First-principles data

tetragonal Hf<sub>2</sub>TiTaN (P4/mmm), neutral Hf<sub>Ta</sub>, 30-site supercell by r2SCAN => density of states within about 0.4 eV of the Fermi energy 0.684 states/eV per atom
orthorhombic TaNb<sub>5</sub>Ru<sub>6</sub> (Immm) by r2SCAN+SOC => density of states within about 0.4 eV of the Fermi energy 0.666 states/eV per atom
cubic Cr (Pm-3n), Co<sub>Cr</sub> (12-fold site), substitution level 1/32 by BEEF-vdW => density of states within about 0.4 eV of the Fermi energy 0.927 states/eV per atom
cubic ScNi<sub>4</sub>Zn (F-43m), neutral Zn<sub>Ni</sub>, 24-site supercell by mBEEF => density of states within about 0.4 eV of the Fermi energy 0.633 states/eV per atom
orthorhombic Sc<sub>3</sub>Te<sub>4</sub> (Cmmm), vanadium-on-Sc substitution (site 1 of 2), substitution level 1/12 by HSE06 => density of states within about 0.4 eV of the Fermi energy 0.265 states/eV per atom, spin polarisation of the electronic states near the Fermi level -2.72 %, total spin magnetic moment of the cell 2.756 μ_B, highest spin moment of any atom 2.758 μ_B
monoclinic Ti<sub>4</sub>GaGe<sub>7</sub> (C2) by HISS => density of states within about 0.4 eV of the Fermi energy 0.211 states/eV per atom
hexagonal V<sub>3</sub>Ag<sub>2</sub>SbS<sub>6</sub> (P-62m), neutral Sb<sub>Ag</sub>, 36-site supercell by r2SCAN => density of states within about 0.4 eV of the Fermi energy 0.394 states/eV per atom
orthorhombic LaLu<sub>2</sub>NiAl<sub>3</sub>Ge<sub>2</sub> (Amm2) by PBEsol => density of states within about 0.4 eV of the Fermi energy 0.442 states/eV per atom, mixing enthalpy with respect to P-62m Lu<sub>3</sub>NiAl<sub>3</sub>Ge<sub>2</sub> and P-62m La<sub>3</sub>NiAl<sub>3</sub>Ge<sub>2</sub> 14.50 meV/atom
tetragonal TiRh<sub>2</sub>Al (I4/mmm), neutral Va<sub>Ti</sub>, 32-site supercell by r2SCAN => density of states within about 0.4 eV of the Fermi energy 0.384 states/eV per atom
double perovskite Ba<sub>2</sub>DyNbO<sub>6</sub>, Cl<sub>O</sub>, Cl doping level: 8.33% by r2SCAN (remark: doubtful: the cell isn't fully relaxed) => density of states within about 0.4 eV of the Fermi energy 0.441 states/eV per atom, spin polarisation of the electronic states near the Fermi level -61.70 %, total spin magnetic moment of the cell 9.045 μ_B, highest spin moment of any atom 4.713 μ_B
monoclinic NiAg<sub>3</sub>Cu<sub>2</sub>Al<sub>8</sub> (Pm) by LDA => density of states within about 0.4 eV of the Fermi energy 0.345 states/eV per atom
monoclinic Sc<sub>5</sub>As<sub>4</sub>Se (C2/m) by HSE06 => density of states within about 0.4 eV of the Fermi energy 0.177 states/eV per atom
tetragonal TiRh<sub>4</sub>Zn<sub>2</sub>Al (P4/mmm), neutral Al<sub>Rh</sub>, 32-site supercell by HSE06 => density of states within about 0.4 eV of the Fermi energy 0.219 states/eV per atom
Cr3Ge (Pm-3n), Ga substituting for Ge, 1 in 8 by r2SCAN => density of states within about 0.4 eV of the Fermi energy 0.708 states/eV per atom
hexagonal ZrRh<sub>6</sub>Ge<sub>4</sub> (P-6m2), neutral C<sub>i</sub>, 33-site supercell by SCAN => density of states within about 0.4 eV of the Fermi energy 0.423 states/eV per atom
triclinic PtPd<sub>8</sub>As<sub>2</sub> (P-1) by PBEsol => density of states within about 0.4 eV of the Fermi energy 0.694 states/eV per atom
cubic ZrPtPd<sub>4</sub> (F-43m) by LDA => density of states within about 0.4 eV of the Fermi energy 0.647 states/eV per atom
tetragonal Zr<sub>2</sub>AgSe<sub>4</sub> (I4<sub>1</sub>/amd), W<sub>Zr</sub>, substitution level 1/8 by PBEsol (remark: doubtful: the average over energy may be far from the value at the Fermi level itself, and can even change the other way) => density of states within about 0.4 eV of the Fermi energy 0.240 states/eV per atom
rhombohedral LaY<sub>4</sub>Se<sub>5</sub> (R-3m), neutral H<sub>i</sub>, 30-site supercell by BLYP => density of states within about 0.4 eV of the Fermi energy 0.508 states/eV per atom
Zr2Cu2GeSiP2 (P-4m2), Ta substituting for Zr, 1 in 8 by PBEsol => density of states within about 0.4 eV of the Fermi energy 0.246 states/eV per atom
rhombohedral CoNi<sub>2</sub>CuAl<sub>4</sub> (R-3m), Ag<sub>Ni</sub>, substitution level 1/8 by PBEsol => density of states within about 0.4 eV of the Fermi energy 0.387 states/eV per atom
tetragonal BaSc<sub>2</sub>Pt<sub>2</sub> (I4/mmm), neutral Sc<sub>Ba</sub>, 25-site supercell by SG4 => density of states within about 0.4 eV of the Fermi energy 0.910 states/eV per atom
tetragonal NbNiAl<sub>2</sub> (P4/mmm) by LDA => density of states within about 0.4 eV of the Fermi energy 0.412 states/eV per atom
orthorhombic BaMg<sub>4</sub>Pd (Pmma) by PBEsol => density of states within about 0.4 eV of the Fermi energy 0.590 states/eV per atom